C diffusion along the Σ27 (115)[1-10] symmetric tilt grain boundary in fcc Cu; RPBE (remark: the same calculation in r2SCAN missed its lab check); Em(C_i) along [1-10]: 0.34 eV; Em(C_i) along [55-2]: 1.33 eV